First-principles data

## amorphous InGaZnO4 (a-InGaZnO4), Ga atom (bonded to 4 O; 3.42 Å from the defect) at an O vacancy (charge +2; the missing O was bonded to 1 In and 3 Zn; nearest metals Zn at 2.0 Å, Zn at 2.1 Å, In at 2.3 Å, Zn at 2.6 Å and In at 3.2 Å)
LAK on r2SCAN geometries results
remark: such values missed their lab check; a learned potential made the glass
⁷¹Ga quadrupole coupling constant (C_Q): -18.9 MHz